First-principles data

formula	symmetry	method	result
Fr3AmSb2O6	No. 164	DFT-r2SCAN	VB effective density of states at 300 K 8.5e+20 cm^-3; energy separation to the next valence band of the same spin 0.00 eV; energy offset to the valence-band maximum of the other spin channel 1.49 eV
Sc3Ni7Zn2	No. 166	DFT-r2SCAN	N_3d(EF) of Sc in states/(eV·Sc atom) 0.45; N_3d(EF) of Ni in states/(eV·Ni atom) 0.47; N_3d(EF) of Zn in states/(eV·Zn atom) 0.012
Cs8Au3Br4F	No. 166	r²SCAN+rVV10	electric field gradient (EFG) Vzz at fluorine nuclei 0.037 ×10²¹ V/m²; η of the EFG at F 0.01
Y4Mg	No. 139	DFT-r2SCAN	total magnetic moment per atom 0.2 μB/atom
SrMgSbI	R-3m	r²SCAN+rVV10	mh (∥ ab) 0.70 m₀
CaLa2Cu	Cmcm	DFT-r2SCAN	dNN(La–Cu) 2.88 Å; dNN(Ca–Cu) 3.08 Å
Ba3BiP	P21/c	r²SCAN + spin-orbit coupling	valence-band spin splitting Δv 0.00 meV; valence-band spin-splitting coefficient α 0.00 eV Å; conduction-band spin splitting 0.00 meV; spin-splitting parameter α of the conduction band 0.00 eV Å
La2Co3	No. 43	DFT-r2SCAN	ΔHf 0.1 eV per atom
BaRh2Zn2	Fddd	DFT-r2SCAN	ρ 7.58 g/cm^3
CuInI2Br2	P1	r²SCAN+rVV10 shifted to the HSE06 gap	index of refraction at 22° to the a-axis for a wavelength of 589 nm 2.18; refractive index for 589 nm light polarised at an angle of 5° to the b-axis 2.21; refractive index at 54° from [001] at a wavelength of 589 nm 2.30
Hf4Al3	No. 191	DFT-r2SCAN	Fermi-level DOS including spin-orbit effects 0.33 per eV per atom; cohesive energy including spin-orbit coupling 5.43 eV per atom
Sr4Sn3O10	I4/mmm	r²SCAN shifted to the HSE06 gap	n(E ⊥ c) at 589 nm 1.91; refractive index along the c axis at 589 nm 1.92
FrRbS2	No. 44	r²SCAN+rVV10	m*_DOS (electrons) 0.96 m₀; NC (300 K) 2.4e+19 cm^-3; energy distance from the lowest conduction band to the next 1.44 eV; effective mass of a hole (m*h) 1.9 m₀; density of states effective mass of holes 2.0 m₀; VB effective density of states at 300 K 7.2e+19 cm^-3
Ba4RhIr2O10	No. 36	DFT-HSE06	largest unsigned sphere-projected magnetic moment among iridium sites 0.57 μ_B; largest unsigned sphere-projected magnetic moment among oxygen sites 0.14 μ_B
Ce3GaBr3	No. 221	r²SCAN+rVV10	real dielectric function ε1(633 nm) -0.51; Im(ε) at 633 nm 8.0
Ca2MgPt4Ge3	No. 115	DFT-r2SCAN	Fermi-level DOS including spin-orbit effects 0.56 per eV per atom
Nd2GeCl2	No. 164	r²SCAN+rVV10	cell volume per atom 28 Å^3/atom
KNpO3	No. 62	r²SCAN shifted to the HSE06 gap	index of refraction for a-polarized light (589 nm) 2.23; refractive index nb at 589 nm 2.31; refractive index along the c axis at 589 nm 2.24
SrCu7Zn5	Imm2	DFT-r2SCAN	ΔHf -0.1 eV per atom
Ti3Ag	No. 129	DFT-r2SCAN	unscreened plasma frequency 3.60 eV; rms electron group velocity at EF 2.93 ×10⁵ m/s; electrical resistivity times electron MFP 12.3 ×10⁻¹⁶ Ω m²; minimum plasma energy ħω_p 2.83 eV; maximum Drude plasma frequency 3.93 eV; product of resistivity and electron mean free path along the most favourable axis 10.3 ×10⁻¹⁶ Ω m²
RbAl3P6O20	C2221	DFT-r2SCAN	elastic shear modulus 44.8 GPa; Young's modulus of elasticity 108 GPa; lateral contraction ratio ν 0.21; ρ 2.91 g/cm^3; B 61.3 GPa; universal elastic anisotropy (AU) 0.30
Mn3B	No. 63	DFT-r2SCAN	cell volume per atom 11 Å^3/atom
HfTi2IrAu2Al3	No. 38	DFT-r2SCAN	Fermi-level DOS including spin-orbit effects 0.53 per eV per atom
Mg3RuRh2Ga3	P-62m	DFT-r2SCAN	real dielectric function ε1(633 nm) -3.7; Im(ε) at 633 nm 17